Crystal	System	Functional	Remark	Result
silanol-terminated SiO2(101) in the α-cristobalite structure, α_OH = 4.9 OH/nm² (single silanols only)	reaction O-SiH2I* + H2O + H2O → O-SiH2(OH)* + HI + H2O (co-reactant's ligand exchange; following O-H* + SiH2I2 → O-SiH2I* + HI; the grafted Si is bonded to one O of the surface), slab model with a 1.63 nm² lateral cell	r2SCAN+rVV10	this method missed its lab check on barriers; a higher saddle may lie on the way	forward barrier from an intermediate state 0.69 eV; relative energy of the transition state (zero = separated reactants) -0.68 eV; backward barrier from an intermediate 0.88 eV; E_a,overall incl. desorption (largest energy increase from any state to a later one) 1.51 eV
Si(100) (2×1) reconstructed surface with every dimer atom capped by one H	reaction SiCl4 → SiCl3* + Cl* (opening one of the surface's Si-Si bonds), 1.18 nm² of surface per supercell	optB88-vdW//r2SCAN+rVV10	r2SCAN+rVV10 missed its lab check on barriers; other bonds change too	transition-state energy relative to the adsorbed state 2.00 eV; ΔE_TS (vs. separated reactants) 1.57 eV